DFT results

We ran DFT (PBEsol) on beta-MoNi4 and found that its DOS within ~0.2 eV of EF is 1.030 states/eV per atom, its GH is 103.4 GPa, its E_VRH is 273.1 GPa, its single-crystal elastic constant C11 is 360.6 GPa, its single-crystal elastic constant C12 is 186.4 GPa and its single-crystal elastic constant C13 is 211.9 GPa. Measurements on Ni0.8Mo0.2 (alloy, Fm-3m) find a Young's modulus of 189 GPa (film, electrodeposited, 29 wt% Mo, about 6 nm grains, nanoindentation). When Ag2GeSiTe4 (Ama2) is calculated with r2SCAN meta-GGA, the theoretical band gap is 0.0 eV.